First-principles data

the reaction H2O* → OH* + H* on Ir(211) precovered with 1.8 CH2CHCH2 per nm² (1.09 nm² cell) was studied in r²SCAN+rVV10//rev-vdW-DF2 (remark: the same calculation in rev-vdW-DF2 missed its lab check on clean surfaces' barriers), where its activation barrier relative to the adsorbed reactant equals 0.57 eV, its E_a,rev (from separately adsorbed products) equals 1.38 eV and its ΔE_a,app (covered − clean), with gas-phase reference states equals 0.05 eV.
Within optB88-vdW//rev-vdW-DF2, cleavage of a bond to H in BH2N(C(CH3)(NCH3))(CH3)* forming BHN(C(CH3)(NCH3))(CH3)* and H* on nickel (111) (remark: the same calculation in rev-vdW-DF2 missed its lab check; a lower, chelated state may have been missed) is found to have an activation barrier relative to the adsorbed reactant of 0.24 eV.
the reaction Rh(C2H4)2(Cp)* → Rh(C2H4)(Cp)* + C2H4* on Rh(211) precovered with 1.7 (Cp) per nm² (supercell area of 1.78 nm²) was studied in rev-vdW-DF2 (remark: this method missed its lab check on clean surfaces' barriers; the layer rearranges into a higher form than its reference, and a lower one may exist; an adsorbate's ring lies on the surface, and has nearly left its metal; an adsorbed state may be short-lived; the search may have missed a lower arrangement of the layer), where its activation barrier relative to the adsorbed reactant equals 0.01 eV.
Within rev-vdW-DF2, the elementary step Ru(acac)2(CO)2* → Ru(acac)2(CO)* + CO* on Ru(0001) with 5.0 O nm⁻² preadsorbed (1.59 nm² cell, acac: acetylacetonate) (remark: this method missed its lab check on clean surfaces' barriers) is found to have an activation barrier relative to the adsorbed reactant of 0.29 eV and a ΔE_a,app (covered − clean), with gas-phase reference states of 0.50 eV.
the decomposition of surface-bound CH3OH to surface-bound CH2OH and H on Mo(321) with 2.7 coadsorbed CH2CHCH2 per nm² (supercell area of 1.11 nm²) was studied in optB88-vdW//rev-vdW-DF2 (remark: the same calculation in rev-vdW-DF2 missed its lab check on clean surfaces' barriers; the layer rearranges into a higher form than its reference, and a lower one may exist), where its activation barrier relative to the adsorbed reactant equals 0.84 eV, its E_a,rev (from separately adsorbed products) equals 1.29 eV and its ΔE_a,app (covered − clean), with gas-phase reference states equals 0.37 eV.
Within r²SCAN+rVV10//rev-vdW-DF2, the reaction AlClF* → AlCl* + F* on Al-terminated D023-ZrAl3(110) (remark: the same calculation in rev-vdW-DF2 missed its lab check) is found to have an activation barrier relative to the adsorbed reactant of 0.60 eV.
Within RPBE//rev-vdW-DF2, SiFCH3(ads) → CH3(ads) + SiF(ads) on HfSi(210) (Si termination, cell axes b < c < a) is found to have an activation barrier relative to the adsorbed reactant of 1.38 eV.
the reaction Mo(PF3)6* → Mo(PF3)5* + PF3* on Si-terminated tetragonal MoSi2(112) precovered with 3.6 I per nm² (1.65 nm² cell) was studied in RPBE//rev-vdW-DF2 (remark: the surface itself rearranges; only an estimate, as no saddle converged; the reactant is unbound in this method, so this means little), where its activation barrier relative to the adsorbed reactant equals 5.26 eV.